Calculated properties

ωB97M-V//ωB97X-D3(BJ) gives gaseous MnBr(CO)3 (name: bromotricarbonylmanganese) a proportion of Mn 3d character in the extra electron's orbital in the optimised anion structure of 62 %, a proportion of C 2p character in the extra electron's orbital in the optimised anion structure of 14 %, a proportion of C 2s character in the extra electron's orbital in the optimised anion structure of 8 %, a proportion of O 2p character in the extra electron's orbital in the optimised anion structure of 6 %, a proportion of Br 4p character in the extra electron's orbital in the optimised anion structure of 5 % and a fraction of the relaxed anion's excess-electron orbital outside the occupied free-atom shells of 4 %.
ωB97M-V//ωB97X-D3(BJ) predicts that gaseous MnH(CO)4 (name: tetracarbonylhydridomanganese) has a proportion of Mn 3d character in the extra electron's orbital in the optimised anion structure of 43 %, a proportion of C 2p character in the extra electron's orbital in the optimised anion structure of 31 %, a proportion of O 2p character in the extra electron's orbital in the optimised anion structure of 14 %, a proportion of C 2s character in the extra electron's orbital in the optimised anion structure of 4 %, a fraction of the relaxed anion's excess-electron orbital outside the occupied free-atom shells of 5 % and a root-mean-square orbital radius r_rms of the excess electron (relaxed anion) of 1.8 angstrom.